First-principles data

## H interstitial in amorphous In-Sn-Zn-O (In:Sn:Zn = 1:1:1), q = +1, O–H configuration, O bonds to Sn/Zn/In of 2.12/2.19/2.19 Å, second-shortest H–O distance 1.99 Å
DFT-r2SCAN results
remark: a learned potential made the glass; this method's wavenumbers just missed their lab check
O-H stretching frequency in the harmonic approximation: 3470 1/cm
R_O-H: 0.979 Å
Bader charge of H: 0.62 e

## a-Ga-Sn-O (Ga:Sn = 1:1) containing an H_i defect, charge +1, hydroxyl O bonded to Ga at 2.15 Å and Sn at 2.21 and 2.49 Å, next O at 2.16 Å from H
DFT-r2SCAN results
remark: a learned potential made the glass; this method's wavenumbers just missed their lab check
O-H stretching frequency in the harmonic approximation: 3641 1/cm
R_O-H: 0.973 Å
Bader charge of H: 0.60 e

## H_i in a-SnO2, charge +1 (hydroxyl), O–Sn bond lengths 2.05 and 2.06 Å, H to next O 1.76 Å
DFT-r2SCAN results
remark: a learned potential made the glass; this method's wavenumbers just missed their lab check
O-H stretching frequency in the harmonic approximation: 3097 1/cm
R_O-H: 1.000 Å
Bader charge of H: 0.64 e